{"compound": "Ca3Zn3Al", "space_group": "C2/m, monoclinic", "method": "r2SCAN", "ratio of absorption cross-section to particle volume for a small sphere suspended in water at wavelengths of 400 to 700 nm [μm²/μm³]": 30, "ratio of absorption cross-section to particle volume for a small sphere suspended in water at wavelengths of 700 to 1350 nm [μm²/μm³]": 4.7}
{"compound": "KNaFe2Br8", "space_group": "P-3, trigonal", "method": "r2SCAN+U+rVV10", "m* of holes parallel to the (001) plane [mₑ]": 5.2, "hole effective mass along the c axis [mₑ]": 9.6}